First-principles data

Crystal; Space group; Functional; Static relative permittivity
AsPO5; C2/c; r²SCAN; 8.9
cesium trichlorovanadate(II); #194; r2SCAN+U+rVV10 and HSE06; 5.6